cubic cadmium(II) telluride, Cl replacing Te complexed with a Te vacancy (ClTe–VTe) by r²SCAN => metastable (+2/+3) level relative to the valence band maximum 0.73 eV
chalcopyrite silver gallium diselenide [I-42d, No. 122], Ag vacancy (VAg), in the growth limit that most favours this defect by r²SCAN with HSE06 band edges => midgap formation energy 0.02 eV